DFT results

Crystal, Case, Theory, Shortest bond length from Ca to the ligand's sulfuryl O [Å], Longest bond length from Ca to the ligand's sulfuryl O [Å], Shortest Ca–O_w bond distance [Å], Longest Ca–O(H2O) bond [Å]
water-solvated [Ca(SO₄)(H₂O)₅] complex, "distorted pentagonal bipyramidal, singlet, ligand bound by 2 sulfuryl O; ligand, in any protonation state: sulfate", B3LYP-D4/C-PCM with no outer waters, 2.428, 2.449, 2.394, 2.436